Calculated properties

DFT-LDA predicts that ordered MgZn2Sb1.5As0.5 (Cm) has a density of states within about 0.4 eV of the Fermi level of 0.187 states/eV per atom.
GGA-PBEsol gives LiO4Cl (I-42m) a lowest optical phonon at the zone centre (negative if imaginary) of 145.9 cm⁻¹.
GGA-PBEsol gives CuNi4AlP (P4/mmm) a phonon-limited resistivity at 300 K of 10 μΩ cm.
optB86b-vdW predicts that Ag4Au2In (Cm) (remark: doubtful: it includes the strain energy of another functional's geometry) has an energy of mixing from Ag6In and Au6In in the C2/m structure of -43.98 meV/atom.
r²SCAN gives Pt5Sn (P-1) a lattice constant a of 4.048 Å, a lattice constant b of 4.821 Å, a lattice constant c of 5.645 Å, a density of 18.96 g/cm³, a mean distance to the nearest neighbour of 2.795 Å and a mean distance from Sn to its 12 nearest neighbours of 2.831 Å.
RS-DDH predicts that Ba2Sr2P2O (I4/mmm) ((001) biaxial strain, ε = +2%) has a calculated smallest direct gap of 1.462 eV.
GGA-PBEsol gives MgCd2S3 (P-3m1) ((0001) biaxial strain, ε = +1.5%) a volume of 19 Å³/atom.
DFT-LDA gives BeZnS2 (Pmn2_1) (remark: doubtful) a hole mass (harmonic mean over directions) of 0.690 m_e.